{"compound": "ordered BaTe0.75S0.25", "space_group": "Pmmm, No. 47", "method": "r²SCAN+rVV10", "Pugh's ratio B/G": 1.73, "longitudinal sound velocity vL [km s⁻¹]": 3.54, "S-wave velocity VS [km s⁻¹]": 2.02, "mean sound velocity vm [km s⁻¹]": 2.24, "θ_Debye [K]": 194, "lower limit of lattice thermal conductivity [W m-1 K-1]": 0.36}
{"compound": "F8 Fe3 Na2", "space_group": "C2/m, No. 12", "method": "r²SCAN+U shifted to the HSE06 gap", "refractive index in the long-wavelength limit": 1.45, "optical permittivity ε_opt": 2.09, "n(589 nm)": 1.46, "static electronic birefringence": 0.021, "birefringence Δn at 589 nm": 0.024, "constringence": 59}